First-principles data

formula  symmetry  theory  polycrystalline longitudinal sound velocity [km/s]  polycrystalline transverse sound velocity [km/s]  Debye temperature derived from elastic moduli [K]
NaSrSb  F-43m  PET-MAD-S 1.6 (machine-learned potential)  3.614  2.043  203.4
As4Ge2MgZn  No. 82  PBEsol+D3(BJ)  4.794  2.525  294.7
Sc4RuIr3  Im-3m  PBEsol  5.150  2.783  366.1
Cu4GaSc  No. 216  PET-OMat-S (machine-learned potential)  4.886  2.573  355.6
BMg3N3  No. 176  PBEsol  9.335  5.537  844.7
Cd3HgSe6Zn2  No. 1  PBEsol  3.651  1.756  198.1
Hf3WC4  Pm-3m  PET-OMAD-S (machine-learned potential)  5.931  3.518  512.3
AuGeSb  No. 198  PBEsol  3.637  1.727  207.1
Ru2VZr  No. 123  PBEsol  5.931  2.979  403.1
cubic SiSr2  No. 225  PET-OMAD-S (machine-learned potential)  3.775  2.096  211.5
Be4OTe3  No. 215  SevenNet-0 (machine-learned potential)  4.214  2.040  263.0
CoCu2  No. 12  PBEsol  5.407  2.691  403.3